{"formula": "CuAu-ordered GaAs0.5Sb0.5", "case": "point defect Ga_{i}⁰, 32-atom cell, μ_i = μ_i(pure element)", "xc": "r²SCAN", "remark": "doubtful", "formation energy [eV]": 2.30}
{"formula": "cuprostibite (Cu2Sb)", "case": "point defect v_{Sb}⁰, supercell of 24 atoms, under antimony-rich conditions", "xc": "AM05", "remark": "doubtful: it includes the strain energy of another functional's geometry", "formation energy [eV]": 2.05}
{"formula": "GeSb2Te4", "sg": "R3m, No. 160", "case": "point defect v_{Sb}⁰ (site 2 of 2), 28-atom cell, μ_i = μ_i(pure element)", "xc": "rev-vdW-DF2", "formation energy [eV]": 0.95}
{"formula": "PbAl2SnO6", "sg": "R3, No. 146", "case": "point defect Al_{Pb}⁰, 40-atom cell, μ_i = μ_i(pure element)", "xc": "DFT-LDA", "remark": "doubtful: it includes the strain energy of another functional's geometry", "formation energy [eV]": -2.40}
{"formula": "B3N2P", "sg": "P3m1, No. 156", "case": "point defect v_{P}⁰, 24-atom cell, μ_i = μ_i(pure element)", "xc": "GGA-PBEsol", "formation energy [eV]": 1.95}
{"formula": "In2Al3As4Sb", "sg": "Cm, No. 8", "case": "point defect Sb_{i}⁰, 30-atom cell, μ_i = μ_i(pure element)", "xc": "GGA-PBE", "formation energy [eV]": 3.27}
{"formula": "ordered Mg0.5Cd0.5Te", "sg": "P3m1, No. 156", "case": "point defect v_{Cd}⁰, 36-atom cell, μ_i = μ_i(pure element)", "xc": "PET-OMat-S (machine-learned potential)", "formation energy [eV]": 2.33}
{"formula": "ordered In0.375Al0.625P", "sg": "Cm, No. 8", "case": "point defect In_{P}⁰ (site 6 of 8), 32-atom cell, μ_i = μ_i(pure element)", "xc": "GGA-PBEsol", "remark": "doubtful", "formation energy [eV]": 3.32}